low-density non-crystalline InGaZnO₄ (mass density 5.24 g/cm³), Ga atom (bonded to 4 O; 3.71 Å from the defect) at an O vacancy holding one H (charge +1; as H on metal; the missing O was bonded to 1 In and 2 Zn; nearest metals Zn at 1.8 Å, In at 2.2 Å, Zn at 2.9 Å, Ga at 3.1 Å and Ga at 3.2 Å) by HSE06 on r2SCAN geometries (remark: such values missed their lab check; a learned potential made the glass) => quadrupole coupling C_Q of ⁷¹Ga 19.2 MHz